Simulation summary

NiSi2 [Fm-3m, No. 225] / PBE / elastic modulus C44 69.30 GPa
FeIr3 [Pm-3m, No. 221] / PBEsol / elastic modulus C44 285.4 GPa / Voigt-Reuss-Hill Poisson ratio ν_VRH 0.227 / longitudinal wave velocity of the polycrystalline aggregate 5.856 km/s / transverse acoustic velocity v_T in polycrystalline form 3.480 km/s / Debye temperature from elastic wave velocities 486.1 K
CaMnS2 [R3m, No. 160] / SevenNet-0 (machine-learned potential) (remark: not the ground state) / elastic modulus C44 9.92 GPa / Voigt-Reuss-Hill Poisson ratio ν_VRH 0.372 / longitudinal wave velocity of the polycrystalline aggregate 4.898 km/s / transverse acoustic velocity v_T in polycrystalline form 2.208 km/s / Debye temperature from elastic wave velocities 248.4 K
CuZnGe2O6 [R3, No. 146] / MACE-MPA-0 (machine-learned potential) / elastic modulus C44 61.16 GPa / Voigt-Reuss-Hill Poisson ratio ν_VRH 0.320 / longitudinal wave velocity of the polycrystalline aggregate 6.765 km/s / transverse acoustic velocity v_T in polycrystalline form 3.478 km/s / Debye temperature from elastic wave velocities 538.9 K
SrCdO2 [P4/mmm, No. 123] / CHGNet 0.3.0 (machine-learned potential) / elastic modulus C44 9.63 GPa / Voigt-Reuss-Hill Poisson ratio ν_VRH 0.362
cinnabar (HgS) [P3221, No. 154] / PET-MAD-S 1.6+D3(BJ) (machine-learned potential) / elastic modulus C44 18.44 GPa / Voigt-Reuss-Hill Poisson ratio ν_VRH 0.285 [experiment: C44 21.4 GPa (α (cinnabar), single crystal, constant electric field)]
Al2AsSb [R3m, No. 160] / MACE-MPA-0 (machine-learned potential) / elastic modulus C44 24.63 GPa
HfTaC2 [P4/mmm, No. 123] / PET-MAD-S 1.6 (machine-learned potential) / elastic modulus C44 118.9 GPa / Voigt-Reuss-Hill Poisson ratio ν_VRH 0.230 / longitudinal wave velocity of the polycrystalline aggregate 5.766 km/s / transverse acoustic velocity v_T in polycrystalline form 3.414 km/s / Debye temperature from elastic wave velocities 495.9 K
Y3GaN4 [R-3m] / SevenNet-0 (machine-learned potential) / elastic modulus C44 67.65 GPa
YScAlN3 [P3m1], on the lattice of YScGaN3 / PET-MAD-S 1.6 (machine-learned potential) / elastic modulus C44 116.9 GPa / Voigt-Reuss-Hill Poisson ratio ν_VRH 0.249 / longitudinal wave velocity of the polycrystalline aggregate 7.925 km/s / transverse acoustic velocity v_T in polycrystalline form 4.579 km/s / Debye temperature from elastic wave velocities 666.3 K
Mg4GeSiO8 [P3m1] / rigid-ion Morse (force field) / elastic modulus C44 59.36 GPa
HfZrVN3 [I4mm, No. 107] / MACE-MPA-0 (machine-learned potential) / elastic modulus C44 88.50 GPa / Voigt-Reuss-Hill Poisson ratio ν_VRH 0.306 / longitudinal wave velocity of the polycrystalline aggregate 6.651 km/s / transverse acoustic velocity v_T in polycrystalline form 3.516 km/s / Debye temperature from elastic wave velocities 523.8 K
TaRu3 [Pm-3m, No. 221] / PBE / elastic modulus C44 172.4 GPa / Voigt-Reuss-Hill Poisson ratio ν_VRH 0.297 / longitudinal wave velocity of the polycrystalline aggregate 5.766 km/s / transverse acoustic velocity v_T in polycrystalline form 3.098 km/s / Debye temperature from elastic wave velocities 419.5 K
L12 InPt3 [Pm-3m] / revPBE / elastic modulus C44 82.70 GPa / Voigt-Reuss-Hill Poisson ratio ν_VRH 0.349 / longitudinal wave velocity of the polycrystalline aggregate 3.960 km/s / transverse acoustic velocity v_T in polycrystalline form 1.906 km/s / Debye temperature from elastic wave velocities 248.3 K [experiment: Debye temperature 272 K (Cu3Au type, calorimetric, extrapolated to 0 K)]
MnGeN2 [P3m1, No. 156] / SevenNet-0 (machine-learned potential) (remark: not the ground state) / elastic modulus C44 34.92 GPa / Voigt-Reuss-Hill Poisson ratio ν_VRH 0.292 / longitudinal wave velocity of the polycrystalline aggregate 5.201 km/s / transverse acoustic velocity v_T in polycrystalline form 2.819 km/s / Debye temperature from elastic wave velocities 407.2 K
Hf2Nb2TaC5 [R3m, No. 160] / SevenNet-l3i5 (machine-learned potential) / elastic modulus C44 186.3 GPa / Voigt-Reuss-Hill Poisson ratio ν_VRH 0.252 / longitudinal wave velocity of the polycrystalline aggregate 6.718 km/s / transverse acoustic velocity v_T in polycrystalline form 3.868 km/s / Debye temperature from elastic wave velocities 561.5 K
PbGa2H2 [P-3m1] / PET-OMat-S (machine-learned potential) / elastic modulus C44 17.94 GPa / Voigt-Reuss-Hill Poisson ratio ν_VRH 0.383 / longitudinal wave velocity of the polycrystalline aggregate 2.744 km/s / transverse acoustic velocity v_T in polycrystalline form 1.195 km/s / Debye temperature from elastic wave velocities 158.6 K
Ga2LuAlO6 [R3, No. 146] / MACE-MPA-0 (machine-learned potential) / elastic modulus C44 72.78 GPa / Voigt-Reuss-Hill Poisson ratio ν_VRH 0.310 / longitudinal wave velocity of the polycrystalline aggregate 6.329 km/s / transverse acoustic velocity v_T in polycrystalline form 3.322 km/s / Debye temperature from elastic wave velocities 506.4 K
Sc4GaN5 [R-3m, No. 166] / MACE-MPA-0 (machine-learned potential) / elastic modulus C44 116.2 GPa / Voigt-Reuss-Hill Poisson ratio ν_VRH 0.229 / longitudinal wave velocity of the polycrystalline aggregate 8.881 km/s / transverse acoustic velocity v_T in polycrystalline form 5.265 km/s / Debye temperature from elastic wave velocities 778.2 K
LiRu2CuO6 [R32, No. 155] / MACE-MPA-0 (machine-learned potential) / elastic modulus C44 71.13 GPa / Voigt-Reuss-Hill Poisson ratio ν_VRH 0.363 / longitudinal wave velocity of the polycrystalline aggregate 6.510 km/s / transverse acoustic velocity v_T in polycrystalline form 3.021 km/s / Debye temperature from elastic wave velocities 466.8 K
ZnSe [P63mc], on the lattice of ZnS / PET-MAD-S 1.6 (machine-learned potential) / elastic modulus C44 20.47 GPa / Voigt-Reuss-Hill Poisson ratio ν_VRH 0.401 / longitudinal wave velocity of the polycrystalline aggregate 5.000 km/s / transverse acoustic velocity v_T in polycrystalline form 2.035 km/s / Debye temperature from elastic wave velocities 254.3 K [experiment: unstrained ZnSe (F-43m): Poisson's ratio 0.28 (polycrystal, CVD), longitudinal speed of sound 4.37 km/s, transverse speed of sound 2.46 km/s, Debye temperature 271 K (calorimetric, extrapolated to 0 K)]
defect chalcopyrite CdGa2Te4 / MACE-MPA-0 (machine-learned potential) / elastic modulus C44 23.10 GPa / Voigt-Reuss-Hill Poisson ratio ν_VRH 0.261 / longitudinal wave velocity of the polycrystalline aggregate 2.955 km/s / transverse acoustic velocity v_T in polycrystalline form 1.681 km/s / Debye temperature from elastic wave velocities 172.1 K
Hg2SSe [P3m1, No. 156] / PBE (remark: doubtful) / elastic modulus C44 11.96 GPa / Voigt-Reuss-Hill Poisson ratio ν_VRH 0.362 / longitudinal wave velocity of the polycrystalline aggregate 2.947 km/s / transverse acoustic velocity v_T in polycrystalline form 1.368 km/s / Debye temperature from elastic wave velocities 149.5 K
In2Ga3P5 [R3m, No. 160] / GFN1-xTB (tight binding) / elastic modulus C44 29.02 GPa
ScBi2FeO6 [R3, No. 146] / MACE-MPA-0 (machine-learned potential) / elastic modulus C44 36.37 GPa / Voigt-Reuss-Hill Poisson ratio ν_VRH 0.324 / longitudinal wave velocity of the polycrystalline aggregate 4.677 km/s / transverse acoustic velocity v_T in polycrystalline form 2.387 km/s / Debye temperature from elastic wave velocities 333.0 K
MgGeN2 [R3m, No. 160] / PBE / elastic modulus C44 52.90 GPa
PdIn [Pm-3m] / PBE / elastic modulus C44 44.64 GPa / isotropically averaged Drude plasma energy 7.519 eV / direction-averaged ρλ 8.934 10⁻¹⁶ Ω m² / Voigt-Reuss-Hill Poisson ratio ν_VRH 0.385 / longitudinal wave velocity of the polycrystalline aggregate 3.838 km/s / transverse acoustic velocity v_T in polycrystalline form 1.659 km/s
L10 PdZn [P4/mmm, No. 123] / PET-OMAD-S (machine-learned potential) / elastic modulus C44 84.63 GPa / Voigt-Reuss-Hill Poisson ratio ν_VRH 0.330 / longitudinal wave velocity of the polycrystalline aggregate 4.710 km/s / transverse acoustic velocity v_T in polycrystalline form 2.371 km/s / Debye temperature from elastic wave velocities 330.8 K
W [Im-3m] / PBE / elastic modulus C44 143.0 GPa / Voigt-Reuss-Hill Poisson ratio ν_VRH 0.292 / longitudinal wave velocity of the polycrystalline aggregate 5.157 km/s / transverse acoustic velocity v_T in polycrystalline form 2.796 km/s / Debye temperature from elastic wave velocities 367.4 K [experiment: C44 160 GPa (bcc), Poisson's ratio 0.27 (polycrystal, 298 K), longitudinal speed of sound 5410 m/s, transverse speed of sound 2.89 km/s (ultrasonic), Debye temperature 310 K (approximate value)]
Sn2Ge3Pb3 [P3m1, No. 156] / PBE / elastic modulus C44 14.25 GPa / Voigt-Reuss-Hill Poisson ratio ν_VRH 0.309 / longitudinal wave velocity of the polycrystalline aggregate 2.909 km/s / transverse acoustic velocity v_T in polycrystalline form 1.529 km/s / Debye temperature from elastic wave velocities 156.3 K
Mn2Ni3Zn [P4/mmm, No. 123] / MACE-MPA-0 (machine-learned potential) / elastic modulus C44 112.1 GPa
EuZrO2S [P4/mmm] / MACE-MPA-0 (machine-learned potential) / elastic modulus C44 23.27 GPa / Voigt-Reuss-Hill Poisson ratio ν_VRH 0.265 / longitudinal wave velocity of the polycrystalline aggregate 5.059 km/s / transverse acoustic velocity v_T in polycrystalline form 2.859 km/s / Debye temperature from elastic wave velocities 361.1 K